Relaxed structures from a DFT study of one Sc atom on free-standing graphene with a divacancy whose 4 rim atoms are replaced by N and O in turn

They can include metastable forms and reference structures, such as a clean host or a free molecule. Learned potentials proposed many of the starting structures, and made any amorphous part.

A slab (C66N2O2Sc, net moment 1 μB), relaxed in r2SCAN+rVV10:
71
Lattice="14.7285 0 0 -7.3642 12.7552 0 0 0 14" pbc="T T F"
C 4.306 4.61 6.444
C 1.839 6.043 6.449
C 4.295 6.02 6.426
C 3.067 6.735 6.425
C 5.523 6.713 6.441
C 3.056 8.145 6.434
C 1.833 8.859 6.446
C 9.221 0.348 6.511
C 4.271 0.366 6.549
C 6.745 0.354 6.495
C 4.295 1.79 6.523
C 6.76 1.769 6.486
C 9.234 1.76 6.514
C 3.078 2.512 6.534
C 5.527 2.481 6.483
C 7.995 2.47 6.487
C 10.477 2.454 6.543
C 3.074 3.918 6.481
C 5.528 3.896 6.454
C 7.99 3.884 6.474
C 10.456 3.877 6.515
C 1.854 4.634 6.486
C 6.759 4.594 6.453
C 9.217 4.591 6.486
C 11.666 4.604 6.519
C -3.069 6.026 6.497
C -0.615 6.04 6.5
C 6.75 6.005 6.457
C 9.211 6.005 6.489
C 7.977 6.716 6.493
C 10.43 6.73 6.494
C -1.849 6.75 6.492
C 0.611 6.751 6.462
C 5.508 8.122 6.471
C 7.962 8.116 6.547
C -4.305 8.152 6.515
C -1.856 8.165 6.486
C 0.602 8.161 6.452
C 4.287 8.838 6.464
C 6.732 8.816 6.545
C -3.094 8.879 6.513
C -0.628 8.872 6.472
C 4.284 10.244 6.519
C -3.116 10.301 6.542
C -0.634 10.286 6.484
C 1.835 10.274 6.473
C -1.873 10.996 6.514
C 0.601 10.987 6.48
C 3.067 10.965 6.512
C -1.859 12.407 6.514
C 0.616 12.401 6.492
C 3.091 12.39 6.542
C 11.702 0.294 6.627
C 11.732 1.734 6.61
C 1.85 1.8 6.616
C 12.904 2.518 6.634
C 0.665 2.554 6.623
C -1.823 3.903 6.571
C 0.63 3.94 6.557
C -0.6 4.639 6.554
C 9.184 8.852 6.567
C -5.544 10.238 6.637
C 6.696 10.201 6.618
C -4.371 11.022 6.612
C 5.512 10.955 6.608
C -4.34 12.461 6.629
N 1.851 0.426 6.722
N 5.511 12.328 6.723
O -0.57 1.866 6.791
O 7.93 10.887 6.808
Sc -0.001 0.005 7.575
